Within r2SCAN+rVV10, initially adsorbate-free monoclinic ZrO2(001) (restructured, HBr uptake of 0.9 molecules nm⁻²) (cell area 1.07 nm²) (remark: from a provisional projection) is found to have a mean Br-Zr ICOHP (added Br bonded to 2 Zr) of -2.69 eV and a mean Br-Zr bond order ICOBI (added Br bonded to 2 Zr) of 0.45.